DFT results

## Al4GaPAs4 (R3m)
SCAN results
calculated minimum vertical band gap: 1.708 eV

## Al5BNP3As2 (Pm), +2% biaxial strain parallel to (100), zero out-of-plane strain
r2SCAN meta-GGA results
strain energy: 9.945 meV per atom
average in-plane normal stress (+ tensile, − compressive): 4.354 GPa

## NbTaAs2 (Imm2), (001) plane strained biaxially by +2.4%
DFT (PBEsol) results
strain energy: 19.57 meV per atom
average in-plane normal stress (+ tensile, − compressive): 7.391 GPa

## Fe5PdB2 (Immm), non-spin-polarized
r2SCAN meta-GGA results
calculated electronic band gap: 0.0 eV